DFT results

At the DFT (PBEsol) level, intermetallic PtNiCuAl3 in P3m1, #156 (uniaxial [1-100] strain of +2.4%) shows a room-temperature resistivity of 10.4 micro-ohm cm.